| Compound | Symmetry | measured | Theory | Result |
|---|---|---|---|---|
| TlHg2LiSeS3 | Cm | - | r²SCAN | density 6.358 g/cm³; mean distance to the nearest neighbour 2.495 Å; lattice constant a 8.348 Å; lattice constant b 8.360 Å; lattice constant c 7.222 Å; β of the conventional cell 125.3 ° |
| Sn2Pt2S6TeSe | Cm | - | r2SCAN+D3(BJ) | density 6.362 g/cm³; mean distance to the nearest neighbour 2.522 Å; lattice constant a 23.71 Å; lattice constant b 3.681 Å; lattice constant c 6.373 Å; β of the conventional cell 105.6 ° |
| ScCaBa2Sb2 | P-4m2 | - | PBEsol | density 4.977 g/cm³; mean distance to the nearest neighbour 3.252 Å; mean distance from Ca to its 8 nearest neighbours 3.234 Å; mean distance from Sc to its 8 nearest neighbours 3.234 Å |
| Sr2GeSiN4 | I-4 | - | r²SCAN | density 5.026 g/cm³; mean distance to the nearest neighbour 1.983 Å; lattice constant a 5.536 Å; lattice constant c 7.157 Å; mean distance from the Sr site to its 4 nearest neighbours 2.598 Å |
| InAlAg2SeS3 | P1 | - | HSE06 | density 4.632 g/cm³; mean distance to the nearest neighbour 2.383 Å; lattice constant a 5.860 Å; lattice constant b 5.929 Å; lattice constant c 6.866 Å; mean distance from In to its 4 nearest neighbours 2.505 Å |
| SnZnPbS3 | P3m1 | - | PBEsol | density 6.202 g/cm³; mean distance to the nearest neighbour 2.679 Å; lattice constant a 3.904 Å; lattice constant c 9.887 Å; mean distance from the Zn site to its 6 nearest neighbours 2.623 Å |
| RhNaRb2I6 | P-3m1 | - | r²SCAN | density 4.147 g/cm³; mean distance to the nearest neighbour 2.969 Å; lattice constant a 8.034 Å; lattice constant c 7.581 Å; mean distance from I to its nearest neighbour 2.714 Å |
| InLuSb2O8 | Cm | - | r²SCAN | density 6.322 g/cm³; mean distance to the nearest neighbour 1.963 Å; lattice constant a 13.26 Å; lattice constant b 3.956 Å; lattice constant c 6.918 Å; β of the conventional cell 106.9 ° |
| L10 FePt | P4/mmm | a = 2.719, c = 3.722 Å (CuAu type (L1_0), primitive tetragonal cell, c/a = 1.369); FePt (tetraferroplatinum, tetragonal, P4/mmm): density 15.16 g/cm³ | PBEsol | density 15.54 g/cm³; mean distance to the nearest neighbour 2.658 Å; lattice constant a 2.684 Å; lattice constant c 3.722 Å; mean distance from the Fe site to its 12 nearest neighbours 2.667 Å |
| AlCaPO | P63mc | - | r²SCAN | density 2.699 g/cm³; mean distance to the nearest neighbour 2.052 Å; lattice constant a 3.806 Å; lattice constant c 11.19 Å; mean distance from the P site to its 3 nearest neighbours 2.364 Å |
| LiNa2Se3 | Cm | - | r²SCAN | density 3.144 g/cm³; mean distance to the nearest neighbour 2.608 Å; lattice constant a 8.143 Å; lattice constant b 15.18 Å; lattice constant c 5.652 Å; β of the conventional cell 118.8 ° |
| CaMoO4 | I41/amd | CaMoO4 (tetragonal, I41/a): density 4.35 g/cm³ (298 K) | r²SCAN | density 3.696 g/cm³; mean distance to the nearest neighbour 1.868 Å; lattice constant a 7.374 Å; lattice constant c 6.611 Å; mean distance from Mo to its 4 nearest neighbours 1.769 Å |
| Ga3In2As4Sb | Cm | - | r²SCAN | density 5.471 g/cm³; mean distance to the nearest neighbour 2.511 Å; lattice constant a 13.84 Å; lattice constant b 4.195 Å; lattice constant c 10.29 Å; β of the conventional cell 119.0 ° |
| AuLiPd2Sc2 | Amm2 | - | r²SCAN | density 8.137 g/cm³; mean distance to the nearest neighbour 2.728 Å; lattice constant a 4.790 Å; lattice constant b 4.800 Å; lattice constant c 8.994 Å; mean distance from the Li site to its 10 nearest neighbours 2.878 Å |
| AlGa4As2N3 | P1 | - | r²SCAN | density 5.545 g/cm³; mean distance to the nearest neighbour 2.050 Å; lattice constant a 4.933 Å; lattice constant b 5.970 Å; lattice constant c 6.058 Å; mean distance from N to its 4 nearest neighbours 1.996 Å |
| CuZr4Hf | P4/mmm | - | r²SCAN | density 7.948 g/cm³; mean distance to the nearest neighbour 3.012 Å; lattice constant a 3.199 Å; lattice constant c 12.39 Å; mean distance from the Cu site to its 12 nearest neighbours 2.962 Å |
| WTaN2 | Pmc21 | - | r²SCAN | density 13.26 g/cm³; mean distance to the nearest neighbour 2.009 Å; lattice constant a 2.999 Å; lattice constant b 5.741 Å; lattice constant c 5.713 Å; mean distance from the W site to its 4 nearest neighbours 2.031 Å |
| Bi3Nb2Ta | I41md | - | r²SCAN | density 11.99 g/cm³; mean distance to the nearest neighbour 2.871 Å; lattice constant a 3.829 Å; lattice constant c 37.55 Å; mean distance from the Bi site to its 6 nearest neighbours 2.879 Å |
| BaCaCu2P2 | P-3m1 | - | r²SCAN | density 4.906 g/cm³; mean distance to the nearest neighbour 2.637 Å; lattice constant a 4.097 Å; lattice constant c 8.534 Å; mean distance from the Cu site to its 3 nearest neighbours 2.365 Å |
| MnFeCaGe2 | I-4m2 | - | r²SCAN | density 5.477 g/cm³; mean distance to the nearest neighbour 2.611 Å; lattice constant a 4.056 Å; lattice constant c 10.91 Å; mean distance from the Fe site to its 4 nearest neighbours 2.476 Å |
| YMg6Sr | P4/mmm | - | r²SCAN | density 2.419 g/cm³; mean distance to the nearest neighbour 3.299 Å; lattice constant a 6.805 Å; lattice constant c 4.778 Å; mean distance from the Sr site to its 12 nearest neighbours 3.455 Å |
| ScRhBr6 | C2 | - | HSE06+D3 | density 4.452 g/cm³; mean distance to the nearest neighbour 2.507 Å; lattice constant a 6.500 Å; lattice constant b 11.24 Å; lattice constant c 6.736 Å; β of the conventional cell 108.0 ° |
| MoAl2SrBa2O9 | P-3m1 | - | r²SCAN | density 6.042 g/cm³; mean distance to the nearest neighbour 2.071 Å; lattice constant a 5.541 Å; lattice constant c 6.781 Å; mean distance from Sr to its 12 nearest neighbours 2.763 Å; mean distance from Ba to its 12 nearest neighbours 2.774 Å |
| InCu2AgS4 | I-42m | - | r²SCAN | density 4.830 g/cm³; mean distance to the nearest neighbour 2.325 Å; lattice constant a 5.490 Å; lattice constant c 10.90 Å; mean distance from the In site to its 4 nearest neighbours 2.480 Å |
| GaAlAu2Mg2 | P-4m2 | - | r²SCAN | density 7.540 g/cm³; mean distance to the nearest neighbour 2.675 Å; mean distance from Ga to its 4 nearest neighbours 2.702 Å; mean distance from Al to its 4 nearest neighbours 2.662 Å |
| FeSc2Mg3 | P4/mmm | - | r²SCAN | density 2.987 g/cm³; mean distance to the nearest neighbour 2.904 Å; lattice constant a 3.158 Å; lattice constant c 12.19 Å; mean distance from the Fe site to its 8 nearest neighbours 2.680 Å |
| RhPt2Zn3 | P4/mmm | - | r²SCAN | density 13.83 g/cm³; mean distance to the nearest neighbour 2.601 Å; lattice constant a 3.030 Å; lattice constant c 9.016 Å; mean distance from the Pt site to its 14 nearest neighbours 2.804 Å |
| PS2 | P21 | - | r2SCAN+D3(BJ) | density 2.365 g/cm³; mean distance to the nearest neighbour 2.110 Å; lattice constant a 7.249 Å; lattice constant b 9.957 Å; lattice constant c 7.689 Å; β of the conventional cell 105.8 ° |
| BeCd3S2Se2 | R3m | - | r²SCAN | density 4.891 g/cm³; mean distance to the nearest neighbour 2.417 Å; lattice constant a 4.063 Å; lattice constant c 40.49 Å; mean distance from the Cd site to its 4 nearest neighbours 2.563 Å |
| TiTaGaC | P-3m1 | - | r²SCAN | density 9.279 g/cm³; mean distance to the nearest neighbour 2.306 Å; lattice constant a 3.086 Å; lattice constant c 13.48 Å; mean distance from the Ti site to its 3 nearest neighbours 2.115 Å |
| MoGeSi | F222 | - | r²SCAN | density 7.657 g/cm³; mean distance to the nearest neighbour 2.574 Å; lattice constant a 4.687 Å; lattice constant b 8.298 Å; lattice constant c 8.773 Å; mean distance from the Mo site to its 10 nearest neighbours 2.677 Å |
| MgY2Au | P4/mmm | - | r²SCAN | density 6.605 g/cm³; mean distance to the nearest neighbour 3.154 Å; lattice constant a 3.687 Å; lattice constant c 7.382 Å; mean distance from the Au site to its 8 nearest neighbours 3.111 Å |